Computed values

Crystal & Space group & Case & Theory & Remark & Cleaving energy [J/m2] \\
\hline
ZnWO4 & No. 15 & two-dimensional crystal, 2-layer-thick film & rVV10 & - & 0.4 \\
HfSSe & No. 156 & two-dimensional crystal, 5-layer-thick film & PET-OMAD-S+D3(BJ) (machine-learned potential) & - & 0.7 \\
Mo2Te3S & Cm & sheet, 2 layers & r2SCAN+rVV10 & - & 0.4 \\
In3Se2S & No. 8 & two-dimensional crystal, 2-layer-thick film & PBE+D3(BJ) & - & 0.3 \\
1T-HfS2 & - & two-dimensional crystal, 3-layer-thick film & PBE+D3(BJ) & - & 0.4 \\
WMoO6 & Amm2 & sheet, 2 layers & rVV10 & - & 0.5 \\
AlSe & No. 12 & two-dimensional crystal, 5-layer-thick film & LDA & - & 0.2 \\
ordered AlTe0.5Se0.5 & No. 160 & two-dimensional crystal, 4-layer-thick film & SevenNet-l3i5+D3(BJ) (machine-learned potential) & - & 0.2 \\
CrSBr & Pmmn & sheet, 2 layers & r2SCAN+rVV10 & - & 0.2 \\
ordered Zr0.75Ti0.25Se2 & No. 25 & two-dimensional crystal, 1 ML & r2SCAN+D3(BJ) & - & 0.3 \\
GeIn2Te4 & No. 166 & two-dimensional crystal, 1 ML & r2SCAN+rVV10 & doubtful & 0.3 \\
InGa2Se3 & No. 8 & two-dimensional crystal, 2-layer-thick film & r2SCAN+D3(BJ) & - & 0.3 \\
CdI2-type HfSe2 & - & two-dimensional crystal, 1 ML & LDA & - & 0.3 \\
ordered Ga0.5Al0.5Te & No. 156 & two-dimensional crystal, 2-layer-thick film & r2SCAN+D3(BJ) & - & 0.2 \\
C & Fmmm & sheet, 1 layer & LDA & - & 0.2 \\
PbTiTe3 & No. 160 & two-dimensional crystal, 1 ML & rev-vdW-DF2 & - & 0.4 \\